First-principles data

Q: What does HSE06 on r2SCAN+rVV10 geometries give for silicon-doped rocksalt AlN, dopant site fraction 6.25%, compensating cation-vacancy site fraction 2.08% (stress-free, one quasi-random Al44Si3N48 cell) (remark: the same calculation in r2SCAN+rVV10 missed its lab check)?
A: The energy relative to the wurtzite phase is 290.6 meV per formula unit.

Task: estimate the r2SCAN result for the rock-salt phase of AlN containing 18.8 at.% Zn (cation basis) with a compensating N-site vacancy fraction of 6.25% (stress-free, one quasi-random Al39Zn9N45 cell) (remark: the same calculation in r2SCAN+rVV10 missed its lab check).
Answer: energy relative to the wurtzite phase 336.2 meV per formula unit

Q: What does PBEsol give for Ca-doped rocksalt ZnO with 8.33% of the cation sites substituted (stress-free, one quasi-random Zn44Ca4O48 cell) (remark: the same calculation in r2SCAN+rVV10 missed its lab check)?
A: The energy relative to the wurtzite phase is 178.1 meV per formula unit.

Task: estimate the HSE06 on r2SCAN+rVV10 geometries result for layered hexagonal Al₀.₇₅Sc₀.₂₅N alloyed with Zn and Si (8.33% and 8.33% of the cation sublattice, respectively), flat layers imposed (stress-free, one quasi-random Al28Sc12Si4Zn4N48 cell) (remark: not checked against measurements).
Answer: energy relative to the wurtzite phase 151.5 meV per formula unit

Q: What does PBEsol give for Al₀.₆₇Sc₀.₃₃N:Mg (layered hexagonal, planarity enforced, Mg = 6.25% of cations, compensating V_N = 2.08% of N sites) (stress-free, one quasi-random Al29Sc16Mg3N47 cell) (remark: not checked against measurements)?
A: The energy relative to the wurtzite phase is 28.9 meV per formula unit.

Task: estimate the PBEsol result for B3-type Al₀.₆₇Sc₀.₃₃N with Y at 16.7% cation-site occupancy (stress-free, one quasi-random Al24Sc16Y8N48 cell) (remark: not checked against measurements).
Answer: energy relative to the wurtzite phase 149.8 meV per formula unit

Q: What does r2SCAN give for layered hexagonal (held flat) Al0.75Sc0.25N with Hf on 8.33% of the cation sites and C on 8.33% of the anion sites (stress-free, one quasi-random Al32Sc12Hf4C4N44 cell) (remark: not checked against measurements)?
A: The energy relative to the wurtzite phase is 106.5 meV per formula unit.

Q: What does r2SCAN+rVV10 give for Yb-doped layered hexagonal AlN (4.17% of cation sites, layers held flat) (stress-free, one quasi-random Al46Yb2N48 cell) (remark: not checked against measurements)?
A: The energy relative to the wurtzite phase is 215.0 meV per formula unit.